First-principles data

Q: What does r2SCAN meta-GGA give for Th2Mn3Co in P63/mmc?
A: The shear modulus is 45 GPa and the elastic modulus is 112 GPa.

Q: What does r²SCAN+rVV10 give for Pt2TiSiS6 in P2/m?
A: The D_calc is 4.93 g/cm³, the formation energy ΔE_cp relative to the most competing phases is 68 meV atom⁻¹, the cohesive energy per atom is 4.86 eV per atom and the N(E_F) is 0.10 per eV per atom.

Task: estimate the derived from the RPA on the spins' coupling (on r²SCAN+U's orbitals) result for (H3O)Fe2O(AsF6)4F in Pm.
Answer: RPA stabilisation of the most favourable antiparallel state with respect to the ferromagnet 200 meV per magnetic atom

Q: What does r2SCAN meta-GGA give for CsAsO3 in Pbcm?
A: The D_calc is 4.41 g/cm³, the formation energy ΔE_cp relative to the most competing phases is 30 meV atom⁻¹ and the cohesive energy per atom is 4.06 eV per atom.

Task: estimate the HSE06 hybrid DFT result for LiMnF4 in P21/c.
Answer: calculated band gap 4.2 eV

Task: estimate the r2SCAN meta-GGA result for Sr5Sn2Ge in P21/c.
Answer: E_f -0.7 eV per atom

Q: What does r²SCAN+rVV10 give for GeIrF8 in C2/c?
A: The E_f is -2.1 eV per atom.

Q: What does r2SCAN meta-GGA give for YNi2Al2Si in P6/mmm?
A: The magnetic moment is 0.0 μ_B/atom.

Task: estimate the r²SCAN+rVV10 result for MgNb2RuSe6 in P-1.
Answer: V/N 21 Å³/atom

In experiments on Fe2B (I4/mcm), the density is 7.43 g/cm³.
Task: estimate the r2SCAN meta-GGA result for tetragonal Fe2B in I4/mcm.
Answer: D_calc 7.41 g/cm³, formation energy ΔE_cp relative to the most competing phases -28 meV atom⁻¹, cohesive energy per atom 5.42 eV per atom and N(E_F) 0.51 per eV per atom

Task: estimate the r2SCAN meta-GGA result for V3O7 in I4/mmm (remark: the magnetic order is undecided).
Answer: magnetic moment 0.1 μ_B/atom

Task: estimate the r2SCAN meta-GGA result for the (211) face of Sn2Ge in C2/m.
Answer: work function φ 4.6 eV